## gamma-iron disilicide
r2SCAN results
maximum magnetic moment on an individual atom: 0.93 μ_B
saturation magnetization: 0.00 T
spin polarization ratio at the Fermi energy (absolute value): 0.0 %
FM stabilisation energy against the most favourable competing order: -14 meV per magnetic atom